Calculated properties

Compound; System; Method; Remark; Result
amorphous SiO2 with 4.1 OH per nm²; "reaction [C4H9O3P]H* + HfCl4 → [C4H9O3P]HfCl3* + HCl at a full inhibitor layer of butylphosphonic acid (bound by BuPO3H2 + OH* → PC4H10O3* + H2O; 3.4 per nm²), 1.45 nm² cell, gas at 10 Pa"; transition-state theory on r2SCAN+rVV10; "not checked against measurements; a chelated product may be lower; one patch of a glass that a learned potential made; the separated products may be too high; the slab has a lower form; with estimated vibrations"; "Arrhenius activation energy for product desorption into the gas phase at 250 °C 0.43 eV; log10 of the frequency factor for desorption of the gaseous product in s⁻¹ at 250 °C 15.3; log10 of the desorption rate constant of the gaseous product in s⁻¹ at 250 °C 11.2"
amorphous Si3N4 surface with 4.3 NH2 nm⁻² and 4.3 NH nm⁻²; reaction NH2* + MeSO3H → O3SMe* + NH3 (MeSO3H = methanesulfonic acid), lateral cell area 1.16 nm², under 10 Pa of gas; transition-state theory on optB88-vdW//r2SCAN+rVV10; "not checked against measurements; its edge-sharing tetrahedra may be unusually reactive; one patch of a glass that a learned potential made; the slab has a lower form"; "Arrhenius activation energy for product desorption into the gas phase at 250 °C 0.27 eV; log10 of the desorption rate constant of the gaseous product in s⁻¹ at 250 °C 12.0"